Calculated properties

* a shorted capacitor of polar (Pca21) Hf0.5Zr0.5O2 (001) between Mo(110) electrodes, 8 cation planes thick, ordered alloy, bcc Mo strained to fit the film, abrupt single-domain model, polarization counted from cubic fluorite, with 1/2 F added for each outermost cation at its top interface: PBEsol on r2SCAN+rVV10 geometries (remark: not checked against measurements; such voltages were far off in lab checks, mostly with the wrong sign) built-in potential difference at zero D field (electron SBH, top minus bottom) -0.01 V
* MFM capacitor of tetragonal (P4mm) PbTiO3 (001) with its TiN(001) top and bottom electrodes shorted, 16 cation planes thick, ending in TiO2 below and PbO above, rock-salt TiN strained to fit the film, abrupt single-domain model: RPBE on r2SCAN+rVV10 geometries (remark: not checked against measurements; the electrode is strained by up to 8.1%; sensitive to the k-mesh; carriers spilled into the film in r2SCAN+rVV10, so barriers and fields reflect a pinned band edge, not the interface; such voltages were far off in lab checks, mostly with the wrong sign) built-in potential difference at zero D field (electron SBH, top minus bottom) 0.02 V